DFT results

crystal  system  functional  remark  basal-plane high-frequency permittivity ε_∞,11, 3 ∥ c  ion-clamped dielectric constant parallel to c
wurtzite GaN doped with 4.17% Cr on the cation sites  cell and ions relaxed to zero stress, single Ga46Cr2N48 SQS cell  HSE06  the same calculation in r2SCAN+rVV10 missed its lab check  5.23  5.35
wurtzite GaN co-doped with Zn (8.33% of cation sites) and Zr (8.33% of cation sites)  (0001) layer biaxially strained by +2%, one Ga40Zn4Zr4N48 quasirandom cell, no configurational averaging  r²SCAN  the same calculation in r2SCAN+rVV10 missed its lab check  5.89  5.99
wurtzite ZnO doped with 8.33% Cd on the cation sites  (0001) layer biaxially strained by +2%, one Zn44Cd4O48 quasirandom cell, no configurational averaging  r²SCAN  the same calculation in r2SCAN+rVV10 missed its lab check  4.57  4.53
wurtzite GaN co-doped with Be (4.17% of cation sites) and Zr (4.17% of cation sites)  cell and ions relaxed to zero stress, single Ga44Be2Zr2N48 SQS cell  PBEsol  the same calculation in r2SCAN+rVV10 missed its lab check  5.96  6.16
cation-substituted wurtzite AlN with 25 Mg and 25 Hf atoms per 100 cation sites and the dopants filling neighboring c-plane layers one at a time  Al24Mg12Hf12N48 cell at its equilibrium lattice parameters  PBEsol  the same calculation in r2SCAN+rVV10 missed its lab check  5.57  5.64
wurtzite ZnO doped with Ge (2.08% of cation sites), charge-compensated by cation vacancies (2.08% of cation sites)  cell and ions relaxed to zero stress, single Zn46GeO48 SQS cell  HSE06  the same calculation in r2SCAN+rVV10 missed its lab check  3.68  3.74
wurtzite GaN co-doped with Be (25% of cation sites) and Ge (25% of cation sites)  cell and ions relaxed to zero stress, single Ga24Be12Ge12N48 SQS cell  r2SCAN+rVV10  this method missed its lab check  5.27  5.44